Computed values

compound	symmetry	system	method	theoretical band-gap energy [eV]
Au3ZrSr2Sb4	P-4m2	fixed Sr2ZrPd3Sb4 cell	HISS	0.00